[DFT-PBEsol] Ta2TiW5 (Pmm2): softest optical mode frequency at q = 0 (negative if unstable) = 89.60 1/cm, dimensionless electron–phonon coupling λel-ph = 0.798, mean free path of electrons at room temperature = 2.416 nm